According to DFT (r2SCAN), K2MnH5 [P4/mmm] has a heat of formation of -0.21 eV atom⁻¹.